[RS-DDH] In6Se5S (P3m1), Cl_S defect, 1 of 4 replaced: theoretical E_gap (HOMO-LUMO) = 0.000 eV
[LDA] Ta2WN3 (P31m) (remark: doubtful: the cell's symmetry or starting geometry may have kept it from a lower structure): electronic density of states near the Fermi level (within about 0.4 eV) = 0.525 states/eV per atom
[r2SCAN] YScRuAg (P4mm): cell parameter a = 3.335 angstrom, c lattice constant = 7.155 angstrom, theoretical density = 7.152 g/cm3, mean nearest-neighbor separation = 2.861 angstrom, minimum distance between any two atoms = 2.767 angstrom
[HSE06] TiAu2Al (Fm-3m), Pt_Au defect, 1 of 16 replaced: substitution energy E_sub = -1.37 eV
[PET-OMAD-S (machine-learned potential)] MoRu6Al5 (Immm) (remark: without LO-TO splitting): highest optical phonon frequency at Γ = 345 1/cm
[HSE06] Tl3OAt (P63/mmc), (10-10)-oriented surface, 12.4 Å thick: mean nearest-neighbor separation = 2.749 angstrom, geometric slab thickness excluding atomic radii = 10.24 angstrom, minimum distance between any two atoms = 2.485 angstrom
[PBEsol] FeSbO4 (Cmmm) (remark: doubtful: it relaxed to a cell whose proportions differ from the given one's by over 8%): volume = 11.2 Å³/atom
[r2SCAN] CrIr3 (P63/mmc), (0001)-oriented surface, 4.3 Å thick: mean nearest-neighbor separation = 2.617 angstrom, geometric slab thickness excluding atomic radii = 2.206 angstrom, minimum distance between any two atoms = 2.615 angstrom
[DD-RSH-CAM] Li4SeO5 (C2/c), vanadium substitutional on Se, 1 of 4 replaced (remark: doubtful): theoretical largest energy gap near the Fermi level = 4.540 eV
[PBEsol] AlNbO4 (P21212), (010) surface, 7.4 Å film: VBM depth below vacuum = 6.46 eV
[GAM] CdGa4P4S (Cm): reciprocal of the direction-averaged inverse hole effective mass = 0.303 m_0
[HSE06] RbK2I3 (Immm), (010)-oriented surface, 10.7 Å thick: mean nearest-neighbor separation = 3.576 angstrom, geometric slab thickness excluding atomic radii = 7.385 angstrom, minimum distance between any two atoms = 3.525 angstrom
[PET-OMat-S (machine-learned potential)] MgBePbGeP4 (I-4): VRH shear modulus G = 35.56 GPa, Young's modulus (Voigt–Reuss–Hill average) = 89.89 GPa, elastic modulus C11 = 96.94 GPa, elastic modulus C12 = 47.87 GPa, elastic modulus C13 = 47.63 GPa, elastic modulus C33 = 91.23 GPa
[r2SCAN] MgNi4Al8 (C2/m), Mg_Ni⁰ defect, calculated in a cell of 26 atoms: electronic density of states near the Fermi level (within about 0.4 eV) = 0.283 states/eV per atom
[PBEsol] ScCo2ZnGe2 (P-3m1), (11-20) surface, 4.0 Å film: E_vac − E_F = 4.53 eV
[r2SCAN] K2PdS2 (Immm): volume = 24.2 Å³/atom